Calculated properties

| compound | system | functional | remark | quadrupole interaction constant C_Q of the ⁷¹Ga nucleus [MHz] |
|---|---|---|---|---|
| a-InGaZnO4 at a low density of 5.24 g/cm³ | Ga atom (bonded to 4 O; 3.96 Å from the defect) at interstitial H (charge -1; as H on metal; nearest metals In at 1.9 Å, In at 2.1 Å, Ga at 3.1 Å, Zn at 3.3 Å and Zn at 3.5 Å) | LAK on r2SCAN geometries | such values missed their lab check; a learned potential made the glass; usually not the lowest form at this charge | -13.2 |